r2SCAN meta-GGA predicts that the (10-10) facet of LaPd2Ga [No. 166] (7.6 Å film) has a surface energy of 1.3 J m-2. DFT (PBEsol) predicts that the (110) facet of Ca2Zn3Ge [No. 26] (7.6 Å film) has a surface energy of 1.2 J m-2. r2SCAN meta-GGA predicts that the (0001) surface of La2Pd6B [R-3m] (20.5 Å film) has a surface energy of 0.9 J m-2. DFT-LDA predicts that the (11-20) surface of Ti2WMoC4 [R3m] (7.6 Å film) (remark: doubtful: it includes the strain energy of another functional's geometry) has a surface energy of 3.5 J m-2. HSE06 hybrid DFT predicts that the (001) facet of ScFe4Si2 [No. 136] (7.4 Å film) (remark: doubtful: it includes the strain energy of another functional's geometry) has a surface energy of 1.7 J m-2. PBEsol+U predicts that the (100) surface of MnTiO3 [Pnma] (10.6 Å film) (remark: not the ground state; doubtful: it includes the strain energy of another functional's geometry) has a surface energy of 1.4 J m-2. HSE06 hybrid DFT gives the (10-10) facet of Sc3AgIn2 [No. 164] (12.8 Å film) (remark: doubtful: it includes the strain energy of another functional's geometry) a surface energy of 1.2 J m-2. vdW-DF-cx gives the (110) surface of LaPt [Fm-3m] (4.2 Å film) (remark: doubtful: it includes the strain energy of another functional's geometry) a surface energy of 1.2 J m-2. DFT-LDA gives the (110) facet of GeSiC [No. 109] (14.2 Å film) (remark: doubtful: it includes the strain energy of another functional's geometry) a surface energy of 1.6 J m-2. MACE-MPA-0 (machine-learned potential) gives the (110) facet of Ti5Ru4Al [No. 123] (8.7 Å film) a surface energy of 2.1 J m-2. DFT (PBEsol) gives the (001) facet of Mn2Fe [No. 15] (5.9 Å film) (remark: doubtful) a surface energy of 3.4 J m-2. r2SCAN meta-GGA predicts that the (11-20) facet of ordered Hg0.2Zn0.8S0.4Te0.6 [No. 160] (8.3 Å film) has a surface energy of 0.1 J m-2. r2SCAN meta-GGA predicts that the (001) surface of Ga2Al3N5 [C2/m] (9.2 Å film) has a surface energy of 2.1 J m-2. vdW-DF gives the (0001) surface of 9R Li [R-3m] (14.9 Å film) a surface energy of 0.6 J m-2. DFT-LDA predicts that the (0001) facet of Ir2Rh [No. 164] (19.8 Å film) (remark: doubtful: it includes the strain energy of another functional's geometry) has a surface energy of 2.9 J m-2. r2SCAN+SOC predicts that the (110) facet of MgZr2Pt [No. 99] (11.7 Å film) (remark: doubtful: it includes the strain energy of another functional's geometry) has a surface energy of 1.5 J m-2. r2SCAN+SOC predicts that the (11-20) surface of TiTaNb2C3 [R3m] (6.2 Å film) (remark: doubtful: it includes the strain energy of another functional's geometry) has a surface energy of 3.4 J m-2. PET-OMat-S (machine-learned potential) predicts that the (100) facet of Mg2AgGaSe4 [No. 121] (6.0 Å film) has a surface energy of 0.6 J m-2. DFT-LDA predicts that the (11-20) facet of YScCu2O4 [No. 164] (5.0 Å film) (remark: doubtful: it includes the strain energy of another functional's geometry) has a surface energy of 1.2 J m-2. HISS+SOC gives the (11-20) surface of ZnPbF6 [R-3] (13.1 Å film) (remark: doubtful: it includes the strain energy of another functional's geometry) a surface energy of 0.6 J m-2. HSE06 hybrid DFT predicts that the (11-20) facet of hexagonal perovskite CsVCl3 (7.2 Å film) (remark: not the ground state) has a surface energy of 0.1 J m-2. SevenNet-0 (machine-learned potential) predicts that the (11-20) surface of CsLaTe2 [R-3m] (7.0 Å film) has a surface energy of 0.4 J m-2. r2SCAN-L gives the (001) facet of Cs2HgF4 [No. 139] (21.4 Å film) (remark: doubtful: it includes the strain energy of another functional's geometry) a surface energy of 0.2 J m-2. PET-OMat-S (machine-learned potential) predicts that the (010) surface of Sc2MnFeCGe2 [Cm] (3.7 Å film) has a surface energy of 1.7 J m-2. EAM (force field) gives the (11-20) surface of CoPd3Ni3 [R3m] (6.5 Å film) a surface energy of 1.8 J m-2. HSE06 hybrid DFT gives the (100) facet of BaPd2InGe [No. 129] (6.7 Å film) (remark: doubtful: it includes the strain energy of another functional's geometry) a surface energy of 0.7 J m-2. HSE03 gives the (110) surface of TiPd3Zn2 [P4/mmm] (8.1 Å film) (remark: doubtful: it includes the strain energy of another functional's geometry) a surface energy of 1.5 J m-2. r2SCAN meta-GGA gives the (11-20) surface of LiBaInCl6 [P312] (13.1 Å film) a surface energy of 0.2 J m-2. DFT (PBEsol) predicts that the (11-20) facet of ordered In0.25Al0.75As0.5Sb0.5 [No. 160] (4.3 Å film) has a surface energy of 0.5 J m-2. HSE06 hybrid DFT gives the (001) surface of RbClF [I4/mmm] (9.2 Å film) a surface energy of 0.2 J m-2. HSE06 hybrid DFT predicts that the (101) facet of Ta5W4Al [No. 123] (9.6 Å film) (remark: doubtful: it includes the strain energy of another functional's geometry) has a surface energy of 3.5 J m-2. DFT (PBEsol) gives the (110) surface of MoCr [Pm-3m] (10.5 Å film) a surface energy of 3.2 J m-2.